Fe3Al2B2 in Cmmm
functional: r2SCAN
E_form: -0.27 eV/atom